When a N-for-O substitution neighboring a Si-for-La substitution in A-type La$_{2}$O$_{3}$ (Q = -2, O site with 6 nearest neighbours, C1 (near-Cs) symmetry) is calculated with r²SCAN, the mean Si–O distance (defect Si to 2 O neighbours) is 1.759 angstrom, the length of the defect's N-Si bond is 1.804 angstrom and the total magnetic moment (spin contribution) is 0 Bohr magnetons.